r2SCAN+D3(BJ)-ATM gives AlSr2AsO6 in Fm-3m (uniaxial [111] strain of +2%) an energy difference ΔE with respect to the unstrained lattice of 5.165 meV atom⁻¹ and a tension-positive uniaxial stress of 7.664 GPa.